Computed values

Sr2PdAu3 [Pmm2] by r²SCAN -> absorptive part of the interband relative permittivity at 0.5 eV 26, absorptive part of the interband relative permittivity at 0.75 eV 10, absorptive part of the interband relative permittivity at 1 eV 7.2, absorptive part of the interband relative permittivity at 1.25 eV 8.8, absorptive part of the interband relative permittivity at 1.5 eV 12, absorptive part of the interband relative permittivity at 2 eV 8.8
Co3Ni2 [P4/mmm] by r²SCAN -> plasma frequency ωp 6.90 eV, root mean square (RMS) electron velocity on the Fermi surface 5.50 ×10⁵ m/s, interconnect figure of merit ρλ 7.39 ×10⁻¹⁶ Ω m², lowest Drude plasma frequency 6.57 eV, maximum Drude plasma frequency 7.05 eV, ρλ product along the best axis 6.29 ×10⁻¹⁶ Ω m²
MgNiMnO(PO4)2 [Pnma] by r2SCAN+U -> NN P–O separation 1.50 Å, NN Mn–O separation 1.72 Å, NN Ni–O separation 2.00 Å, NN Mg–O separation 2.09 Å
Y2ScSbO7 [Imma] by r²SCAN -> r2SCAN band gap before spin-orbit correction 3.68 eV
CoNi4Rh4 [I4/mmm] by r²SCAN -> average Bader charge of Co 0.36 e, average Bader charge of Ni 0.12 e, average Bader charge of Rh -0.21 e
Y2NiRh4P3 [P-4m2] by r²SCAN -> logarithmic derivative of the magnetic moment with respect to volume 3.67, bulk modulus 179 GPa
Ge2ClF4 [P1] by r²SCAN -> conduction-band effective mass along c 0.63 m_0, me* at 19° from the (010) plane normal 0.95 m_0, me* (19° from [100]) 7.4 m_0
Rb3Mn2I2Br5 [I4/mmm] by r2SCAN+U+rVV10 -> valence-band hole effective mass within the ab plane 3.4 m_0, mh* along c 1.7 m_0